DFT results

When monoclinic BaMgSn<sub>2</sub>Se<sub>6</sub> (space group P2<sub>1</sub>/c) is calculated with r²SCAN, the enthalpy of formation is -1.00 eV per atom.
When trigonal Ba<sub>2</sub>SnO<sub>3</sub> (space group P-3m1) is calculated with r²SCAN, the enthalpy of formation is -2.38 eV per atom.
When monoclinic TiAgAu<sub>2</sub>P<sub>5</sub> (space group C2/m) is calculated with r2SCAN+rVV10, the enthalpy of formation is -0.22 eV per atom.
We ran r²SCAN on hexagonal Zr<sub>2</sub>Cr<sub>3</sub>Si<sub>5</sub> (space group P6<sub>3</sub>/mmc) and found that its enthalpy of formation is -0.28 eV per atom.
When monoclinic Co<sub>4</sub>Si<sub>3</sub> (space group P2<sub>1</sub>) is calculated with r²SCAN, the enthalpy of formation is -0.38 eV per atom.
When orthorhombic AuScTe<sub>3</sub> (space group Cmcm) is calculated with r2SCAN+rVV10, the enthalpy of formation is -0.68 eV per atom.
When orthorhombic Ta<sub>2</sub>Co<sub>3</sub>Si (space group Cmcm) is calculated with r²SCAN, the enthalpy of formation is -0.39 eV per atom.
We ran r²SCAN on hexagonal FeAlB<sub>4</sub> (space group P6/mmm) and found that its enthalpy of formation is -0.06 eV per atom.
When tetragonal Y<sub>3</sub>MoN<sub>5</sub> (space group I4/mcm) is calculated with r²SCAN, the enthalpy of formation is -1.38 eV per atom.
When orthorhombic ScAl<sub>3</sub>O<sub>6</sub> (space group Pbca) is calculated with r²SCAN, the enthalpy of formation is -3.39 eV per atom.
We ran r²SCAN on monoclinic PdGa<sub>2</sub>O<sub>5</sub> (space group C2/c) and found that its enthalpy of formation is -1.45 eV per atom.
When ZrMnAu2 (space group P4/mmm) is calculated with r²SCAN, the enthalpy of formation is -0.46 eV per atom.
We ran r²SCAN on triclinic KGdYCl<sub>4</sub> (space group P1) and found that its enthalpy of formation is -2.18 eV per atom.
When monoclinic AuSiNS (space group Pc) is calculated with r2SCAN+rVV10, the enthalpy of formation is -0.61 eV per atom.
When orthorhombic Ca<sub>3</sub>TiOS<sub>4</sub> (space group Pnnm) is calculated with r²SCAN, the enthalpy of formation is -2.30 eV per atom.
We ran r2SCAN+rVV10 on monoclinic GeTaWS<sub>7</sub> (space group Pm) and found that its enthalpy of formation is -0.73 eV per atom.
When BiPtAlSe4 (space group P21/m) is calculated with r2SCAN+rVV10, the enthalpy of formation is -0.57 eV per atom.
When rhombohedral SrNi<sub>2</sub>(PO<sub>4</sub>)<sub>2</sub> (space group R-3) is calculated with r2SCAN+U, the enthalpy of formation is -2.42 eV per atom.
We ran r²SCAN on Gd4O5 (space group P-3m1) and found that its enthalpy of formation is -3.41 eV per atom.
We ran HSE on trigonal Nd<sub>2</sub>NiHfAs<sub>2</sub>F<sub>4</sub> (space group P3m1) and found that its enthalpy of formation is -2.80 eV per atom.
When monoclinic Ac<sub>2</sub>NI<sub>3</sub> (space group C2/m) is calculated with vdW-DF-cx, the enthalpy of formation is -1.57 eV per atom.
When monoclinic AgMnFeO<sub>4</sub> (space group P2/c) is calculated with r2SCAN+U, the enthalpy of formation is -1.42 eV per atom.
We ran r2SCAN+rVV10 on Y2ScNi2Bi5 (space group I-42d) and found that its enthalpy of formation is -0.42 eV per atom.
We ran r²SCAN on orthorhombic HfNi<sub>2</sub>N (space group Cmcm) and found that its enthalpy of formation is -0.37 eV per atom.